Computed values

| Compound | Case | Method | Remark | Result |
|---|---|---|---|---|
| C dangling bond (backed by three Si, a C adatom over a second-layer C) with added NH2 near the interface of SiO2 on the polar faces of 4H-SiC | 0.4 Å into the amorphous SiO2 from interface 1, the Si face (0001) of 4H-SiC against SiO2 | HSE | one site in one model; the site was built around H, so may be tight; a lower structure may be missing; its depth differs with its charge; not checked against measurements | binding energy (positive if bound) relative to a free NH2 radical (charge 0 before and after) 3.70 eV; binding energy (positive if bound) relative to a free NH2 radical (Fermi level at the CBM of 4H-SiC) 3.70 eV |
| Si dangling bond (backed by two Si and one O) with added NH2 near the interface of SiO2 on Si0.75Ge0.25(001) strained to Si | distance from interface 2 into the Si0.75Ge0.25: 0.8 Å | HSE | one site in one model; the site was built around H, so may be tight; a lower structure may be missing; its depth differs with its charge; not checked against measurements | binding energy (positive if bound) relative to a free NH2 radical (charge 0 before and after) 3.03 eV; binding energy (positive if bound) relative to a free NH2 radical (Fermi level at the VBM of Si0.75Ge0.25) 2.72 eV; binding energy (positive if bound) relative to a free NH2 radical (Fermi level at mid-gap of Si0.75Ge0.25) 3.03 eV; binding energy (positive if bound) relative to a free NH2 radical (Fermi level at the CBM of Si0.75Ge0.25) 3.03 eV |
| a Si dangling bond (backed by one Ge, one O and one Si) with added NH2 near the interface of HfO2/SiO2 on Si0.5Ge0.5(001) strained to Si | 0.6 Å into the Si0.5Ge0.5 from interface 1, the upper (001) face of Si0.5Ge0.5 against SiO2 | HSE | one site in one model; the site was built around H, so may be tight; a lower structure may be missing; not checked against measurements | binding energy (positive if bound) relative to a free NH2 radical (charge 0 before and after) 3.88 eV; binding energy (positive if bound) relative to a free NH2 radical (Fermi level at the VBM of Si0.5Ge0.5) 3.88 eV; binding energy (positive if bound) relative to a free NH2 radical (Fermi level at mid-gap of Si0.5Ge0.5) 3.88 eV; binding energy (positive if bound) relative to a free NH2 radical (Fermi level at the CBM of Si0.5Ge0.5) 3.88 eV |
| near-interface Ga dangling bond (3 × N back bonds) with NH2 added, SiO2 on polar Al0.25Ga0.75N faces | cation-polar (0001) Al0.25Ga0.75N/SiO2 interface #1, site 0.6 Å into Al0.25Ga0.75N | r²SCAN | one site in one model; the site was built around H, so may be tight; a lower structure may be missing; the passivant also bonds to other atoms; its depth differs with its charge; not checked against measurements | binding energy (positive if bound) relative to a free NH2 radical (charge 0 before and after) 3.84 eV; binding energy (positive if bound) relative to a free NH2 radical (Fermi level at the VBM of Al0.25Ga0.75N) 1.56 eV; binding energy (positive if bound) relative to a free NH2 radical (Fermi level at mid-gap of Al0.25Ga0.75N) 2.91 eV; binding energy (positive if bound) relative to a free NH2 radical (Fermi level at the CBM of Al0.25Ga0.75N) 3.84 eV |